Calculated properties

CsSr2YBr8 (P2/m) | r2SCAN+rVV10 | formation enthalpy: -2.20 eV/atom
Cs2NiAuBr6 (I4/mmm) | r2SCAN+U+rVV10 | formation enthalpy: -1.07 eV/atom
Tl2HAsO4 (P1) | DFT-r2SCAN | formation enthalpy: -1.17 eV/atom
La3Ag4Ga2 (C2/m) | DFT-r2SCAN | formation enthalpy: -0.43 eV/atom
CaPu2Cl8 (C2/m) | r2SCAN+rVV10 | formation enthalpy: -2.55 eV/atom
MgMnAl9 (P63/mmc) | DFT-r2SCAN | formation enthalpy: 0.06 eV/atom
Ti2CuGa2 (P4/mbm) | DFT-r2SCAN | formation enthalpy: -0.37 eV/atom
KIn5Te8 (C2/m) | r2SCAN+rVV10 | formation enthalpy: -0.52 eV/atom
BaMgSnTe3 (P21/m) | r2SCAN+rVV10 | formation enthalpy: -1.08 eV/atom
Cs2RbMg2Br7 (I4/mmm) | r2SCAN+rVV10 | formation enthalpy: -1.89 eV/atom
Sr4Ru3O12 (Pmn21) | DFT-r2SCAN | formation enthalpy: -2.05 eV/atom
Hf3Pd12Bi (P4/mmm) | DFT-r2SCAN | formation enthalpy: -0.71 eV/atom
BaNi2F6 (P-31m) | r2SCAN+U | formation enthalpy: -2.93 eV/atom
YPd5Sn2 (Immm) | DFT-r2SCAN | formation enthalpy: -0.66 eV/atom
plumbous oxide (PbO) (Fmm2) | r2SCAN+rVV10 | formation enthalpy: -1.20 eV/atom; vs observed: PbO (red, P4/nmm): formation enthalpy -218.99 kJ/mol, or -1.1348 eV/atom (298 K)
PuVCl6 (C2/m) | r2SCAN+U+rVV10 | formation enthalpy: -1.88 eV/atom